Computed values

| Crystal | Space group | System | Theory | Remark | Surface energy [J/m²] |
|---|---|---|---|---|---|
| MnGa4Al | I4/mcm | (110) surface | DFT (r2SCAN) | - | 0.82 |
| intermetallic SrZn₁₁(110) surface | I4₁/amd | - | DFT (r2SCAN) | - | 1.07 |
| Bi4Al5Ir3O18 | P2 | (100) surface | DFT (r2SCAN) | perhaps lowered by a distortion | 1.08 |
| Hf2SbN | P63/mmc | (10-13) surface | DFT (r2SCAN) | - | 1.09 |
| LiAgAlBS₄(110) surface | I4̄ | - | DFT (r2SCAN) | - | 0.50 |
| Sc₅Pd₄Pt₅ZnSn₄(312) surface | I4̄ | - | DFT-LDA | - | 1.41 |
| LiC₃₂O₄N₂H₃₃(011) surface | P1 | - | r2SCAN+D4 | - | 0.10 |
| Ba2RhH6 | I4/mmm | (102) surface | DFT (r2SCAN) | - | 0.54 |
| Cs₂PdI₂Cl₄(101) surface | I4/mmm | - | DFT (r2SCAN) | - | 0.11 |
| Ag₁₆PbMg₇Ge₈Se₃₂(001) surface | P1 | - | DFT (r2SCAN) | - | 0.37 |
| copper thorium titanium oxide Cu₂ThTi₂O₇ | C2/m | (131) face | DFT (r2SCAN) | - | 0.90 |
| TiRu4AlSi2 | P4/mmm | (111) surface | DFT (r2SCAN) | - | 2.79 |